rev-vdW-DF2 gives N₂H₄ adsorbed on Ru(101̄5) with an O precoverage of 8.9 nm⁻² (A = 1.35 nm²) (remark: the layer rearranges into a higher form than its reference, and a lower one may exist; the search may have missed a lower arrangement of the layer) a shortest adsorbate-to-substrate N–Ru bond distance of 2.16 Å, a maximum N-H bond length within the adsorbate of 1.06 Å and a nitrogen–nitrogen bond length in the adsorbate of 1.46 Å.